PBEsol gives NiMgO3 (0001) (space group R-3, #148) (18.0-Å-thick slab) an E_vac − E_CBM of 6.44 eV.

PBEsol predicts that an ultrathin sheet of InGeS3 has an E_vac − E_CBM of 4.55 eV.

PBEsol gives HgCsBrI2 (110) (space group P2_1/m, #11) (10.2-Å-thick slab) an E_vac − E_CBM of 3.90 eV.

r2SCAN+D4 predicts that α-Cu2BaS2 (001) (10.2-Å-thick slab) has an E_vac − E_CBM of 1.86 eV.

HSE06 gives Tl5F3Br2 (010) (space group C2/m, #12) (6.4-Å-thick slab) an E_vac − E_CBM of 2.69 eV.

LDA gives Hg4PbSe5 (100) (space group Imm2, #44) (4.4-Å-thick slab) an E_vac − E_CBM of 3.81 eV.

HSE06 predicts that ZnHgS2 (010) (space group Pmc2_1, #26) (20.7-Å-thick slab) has an E_vac − E_CBM of 4.47 eV.

r2SCAN predicts that AlInCu2S2Se2 (100) (space group C2, #5) (11.0-Å-thick slab) has an E_vac − E_CBM of 3.84 eV.

r2SCAN+D3(BJ)-ATM gives Ga3InPAs3 (010) (space group P1, #1) (8.1-Å-thick slab) an E_vac − E_CBM of 3.88 eV.

r2SCAN+rVV10 predicts that an ultrathin sheet of Pb2CaBr6 has an E_vac − E_CBM of 3.77 eV.

optB88-vdW gives an ultrathin sheet of TiZrHfS6 (space group Cm, #8) (number of layers: 1) an E_vac − E_CBM of 5.86 eV.

r2SCAN+D3(BJ) predicts that an ultrathin sheet of Sc2CF2 (space group R-3m, #166) (number of layers: 1) has an E_vac − E_CBM of 3.75 eV.

r2SCAN gives B4CO4 (110) (space group I-4, #82) (12.1-Å-thick slab) an E_vac − E_CBM of 2.45 eV.

BEEF-vdW gives the (100) surface of Na2InGaSe4 (space group I-4) (10.1 Å film) an E_vac − E_CBM of 4.03 eV.

r2SCAN+rVV10 predicts that an ultrathin sheet of HfAg2Cl6 has an E_vac − E_CBM of 4.13 eV.

r2SCAN predicts that SnAu2SrS4 (100) (space group I222, #23) (9.7-Å-thick slab) has an E_vac − E_CBM of 3.94 eV.